First-principles data

Compound, System, Theory, Remark, Gallium-69 contact hyperfine constant [MHz], Ga-69 dipolar hyperfine constant A_dip (A∥ = A_iso + 2A_dip) [MHz]
GaN, "complex of Zn incorporated on the Ga sublattice and Cd incorporated on the Ga sublattice, charge 0, spin 1, about C1 symmetry, nucleus: Ga with 4 N at 1.93 to 1.95 Å, 4.8 Å from the atom with the most spin", HSE06 hybrid DFT, the isotropic part lacks core polarization, -43.9, 0.88
β-Ga2O3, "complex of Zr incorporated on the Ga sublattice and Li incorporated on the Ga sublattice, charge +1, spin 1, on the Ga site with 4 O at a mean 1.84 Å and the Ga site with 6 O at a mean 2.00 Å, about C1 symmetry, nucleus: Ga with 4 O at 1.81 to 1.89 Å, 3.54 Å from the atom with the most spin", r²SCAN on HSE06 geometries, the isotropic part lacks core polarization; in a test radical the isotropic part was over 25% off the all-electron value, -41.2, 0.72